Computed values

formula, symmetry, system, theory, remark, E_surf [J/m2]
tetragonal AlGa₂LaMg, "I4̄m2, tetragonal", "(100)-oriented surface, 8.6-Å-thick slab", DFT (LDA), doubtful: it includes the strain energy of another functional's geometry, 1.23